Calculated properties

ZrCl4 (space group P2/c), -3% uniaxial strain along [010]; PBE+D3(BJ); softest optical mode frequency at q = 0 (negative if unstable) 41.60 cm⁻¹; average high-frequency dielectric constant 3.432; n_∞ (orientational average) 1.853
SrMg₂N₂ (space group P3̄m1); DFT-PBE; softest optical mode frequency at q = 0 (negative if unstable) 133.0 cm⁻¹
Pb2ZrTiO6 (space group Pmm2); MACE-MPA-0 (machine-learned potential) (remark: doubtful: it relaxed to a cell whose proportions differ from the given one's by over 8%); softest optical mode frequency at q = 0 (negative if unstable) 37.41 cm⁻¹
gahnite (ZnAl₂O₄); revPBE; softest optical mode frequency at q = 0 (negative if unstable) 181.5 cm⁻¹
t-ZrO₂, under biaxial strain of +2% in the (001) plane; DFT-PBE; softest optical mode frequency at q = 0 (negative if unstable) -27.53 cm⁻¹; average high-frequency dielectric constant 5.534; n_∞ (orientational average) 2.352; birefringence (n_e − n_o) -0.207; vs experiment: ZrO2 (tetragonal, P42/nmc): refractive index = 2.05 (film, visible region, approximate); unstrained ZrO2 (baddeleyite, P21/c): size of the birefringence = 0.07 (greatest minus least index); unstrained ZrO2 (tetragonal, P42/nmc): electronic permittivity = 4.9 (average over directions)
wurtzite HgS; DFT-PBEsol; softest optical mode frequency at q = 0 (negative if unstable) 24.77 cm⁻¹
hexagonal Na3Sb (space group P63/mmc), -0.8% biaxial strain in the (0001) plane; PET-OMAD-S (machine-learned potential); softest optical mode frequency at q = 0 (negative if unstable) 46.48 cm⁻¹
3C-SiC, under biaxial strain of +1.5% in the (110) plane; DFT-PBEsol; softest optical mode frequency at q = 0 (negative if unstable) 751.6 cm⁻¹; average high-frequency dielectric constant 7.149; n_∞ (orientational average) 2.674; vs experiment: unstrained SiC (3C, F-43m): electronic permittivity = 6.52 (index squared extrapolated to zero photon energy, refractive index extrapolation); unstrained SiC (cubic, F-43m): refractive index = 2.65 (at 589 nm)
SnPb₃SSe₂Te (space group Pmm2); PET-OMat-S (machine-learned potential); softest optical mode frequency at q = 0 (negative if unstable) -61.82 cm⁻¹
ZnSnN2 (space group P3m1), on the lattice of ZnGeN2; PET-OMat-S (machine-learned potential); softest optical mode frequency at q = 0 (negative if unstable) 68.35 cm⁻¹
Sb₂Te₃ (space group R3̄m), under biaxial strain of -3% in the (0001) plane; PBE+D3(BJ); softest optical mode frequency at q = 0 (negative if unstable) 51.56 cm⁻¹
ordered BeSe₀.₇₅S₀.₂₅ (space group P4̄3m), under biaxial strain of -1% in the (111) plane; PET-OMat-S (machine-learned potential); softest optical mode frequency at q = 0 (negative if unstable) 141.6 cm⁻¹